Calculated properties

Q: What does DFT (r2SCAN) give for AlLa3Po6 (space group Cmc21, #36)?
A: The bulk modulus B0 is 34 GPa.

Task: estimate the DFT (r2SCAN) result for Hg2In4MnSn2 (space group C2/m, #12).
Answer: bulk modulus B0 39 GPa

Q: What does DFT (r2SCAN) give for Be4Pd2Se5S (space group P-4m2)?
A: The bulk modulus B0 is 86 GPa.

Task: estimate the DFT (r2SCAN) result for W4Cu2Ga7Al2Ge (space group P-42m).
Answer: bulk modulus B0 173 GPa

Q: What does DFT (r2SCAN) give for As3B4Si (space group P-43m, #215)?
A: The bulk modulus B0 is 139 GPa.

Q: What does DFT (r2SCAN) give for GaGe3O4Sc4 (space group P-42m, #111)?
A: The bulk modulus B0 is 105 GPa.

Task: estimate the r2SCAN+rVV10 result for Cu7STl (space group P4/nmm, #129).
Answer: bulk modulus B0 71 GPa

Task: estimate the DFT (r2SCAN) result for B4MgNi (space group Cmmm, #65).
Answer: bulk modulus B0 194 GPa

Task: estimate the r2SCAN+rVV10 result for AgBr6CuHgZn (space group P2, #3).
Answer: bulk modulus B0 19 GPa

Q: What does r2SCAN+rVV10 give for LiS2V (space group P63/mmc, #194)?
A: The bulk modulus B0 is 67 GPa.

Task: estimate the DFT (r2SCAN) result for Hf3TiPt4Sn4 (space group P-43m).
Answer: bulk modulus B0 152 GPa

Task: estimate the DFT (r2SCAN) result for AlB2-type DyGa2.
Answer: bulk modulus B0 84 GPa

Q: What does DFT-PBEsol give for DyGa2LaZn2 (space group P3m1, #156)?
A: The bulk modulus B0 is 77 GPa.

Task: estimate the DFT (r2SCAN) result for monoclinic BaBiO3 (space group C2/m, #12).
Answer: bulk modulus B0 119 GPa
When it is measured, the bulk modulus is 157 GPa (high-pressure X-ray diffraction).

Q: What does DFT (r2SCAN) give for AlLi2Tl (space group F-43m, #216)?
A: The bulk modulus B0 is 41 GPa.

Task: estimate the r2SCAN+U result for NbO20P4V3 (space group Pm, #6).
Answer: bulk modulus B0 57 GPa

Q: What does DFT (r2SCAN) give for Ti7TaN8 (space group Fm-3m)?
A: The bulk modulus B0 is 303 GPa.

Q: What does r2SCAN+rVV10 give for Ba2Cu4Pr3 (space group Immm, #71)?
A: The bulk modulus B0 is 25 GPa.

Task: estimate the DFT (r2SCAN) result for GeLi (space group Cmcm, #63).
Answer: bulk modulus B0 34 GPa

Task: estimate the DFT (r2SCAN) result for paracostibite CoSSb.
Answer: bulk modulus B0 122 GPa

Q: What does DFT (r2SCAN) give for Al3W5 (space group P4/mmm, #123)?
A: The bulk modulus B0 is 222 GPa.

Q: What does DFT (r2SCAN) give for MoO3 (space group R3)?
A: The bulk modulus B0 is 34 GPa.

Q: What does r2SCAN+U give for O4VW (space group Pc, #7)?
A: The bulk modulus B0 is 171 GPa.

Q: What does DFT (r2SCAN) give for AlBS3 (space group Cc)?
A: The bulk modulus B0 is 38 GPa.

Q: What does r2SCAN+rVV10 give for rhombohedral perovskite Cl3CsGe?
A: The bulk modulus B0 is 15 GPa.

Q: What does r2SCAN+U give for O4PtV (space group Cmmm, #65)?
A: The bulk modulus B0 is 265 GPa.

Task: estimate the DFT (r2SCAN) result for Si17C18 (space group R3).
Answer: bulk modulus B0 230 GPa

Task: estimate the DFT (r2SCAN) result for Br4H4LiNZn (space group Pna21, #33).
Answer: bulk modulus B0 10 GPa

Q: What does DFT-PBEsol give for KNa5V2O2S6 (space group Pna21)?
A: The bulk modulus B0 is 26 GPa.

Q: What does r2SCAN+rVV10 give for KNaRuOsO6 (space group R-3)?
A: The bulk modulus B0 is 90 GPa.

Task: estimate the DFT (r2SCAN) result for Heusler ScPd2Al (space group Fm-3m).
Answer: bulk modulus B0 143 GPa

Q: What does DFT (r2SCAN) give for CuGa2AsSe2 (space group I-4m2)?
A: The bulk modulus B0 is 70 GPa.